Computed values

Formula  Case  Theory  Remark  AIE [eV]
gaseous Ga(tBu)  name: (tert-butyl)gallium  PBE0-D3(BJ)//ωB97X-D3(BJ)  not checked against measurements  6.66